tetragonal CdCs2GeS4 (I-4, #82)
functional: AM05
electron effective mass: 0.46 electron masses

orthorhombic Al3BP3N (Pmm2, #25)
functional: DFT (LDA)
remark: doubtful
electron effective mass: 0.59 electron masses

CsAgBr2 (R-3m)
functional: DFT (r2SCAN)
electron effective mass: 0.32 electron masses

CaCP2 (R-3m)
functional: DFT (r2SCAN)
electron effective mass: 0.77 electron masses